## half-Heusler BiNiZr, Pt_{Ni} center, 1 in 8
PBEsol results
average DOS within approximately ±0.4 eV of the Fermi level: 0.688 states/eV per atom